| Crystal | Space group | System | Functional | Result |
|---|---|---|---|---|
| rhombohedral Zn₂CdS₂Se | No. 160 | neutral Zn vacancy (next to 4 S), relative to the pure elements, supercell of 24 atoms | r2SCAN | E_f 4.07 eV |
| hexagonal niobium ditelluride | No. 187 | freestanding sheet, 3L | HSE06+D3(BJ) | density of electronic states g(E) within roughly 0.2 eV on either side of the Fermi level 0.784 states/eV per atom |
| trigonal In₃AgLa₂ | No. 156 | neutral La vacancy (site 2 of 2), relative to the pure elements, supercell of 36 atoms | PET-OMat-S (machine-learned potential) | E_f 2.40 eV |
| Au32Al15Ge | I4/mmm | - | r2SCAN | density of electronic states g(E) within roughly 0.4 eV on either side of the Fermi level 0.232 states/eV per atom |